Computed values

We ran ωB97X-D3(BJ) on gaseous RuCp(SiH3)(CO)2⁺ (doublet, cation of: dicarbonyl(cyclopentadienyl)(silyl)ruthenium) and found that its Hirshfeld charge on the Ru atom is 0.36 e, its Hirshfeld charge on the cyclopentadienyl ligand is 0.36 e, its Hirshfeld charge on the silyl ligand is 0.06 e, its Hirshfeld charge on each carbonyl ligand is 0.11 e, its Hirshfeld spin population on the Ru atom is 0.60 and its Hirshfeld spin population on the cyclopentadienyl ligand is 0.19.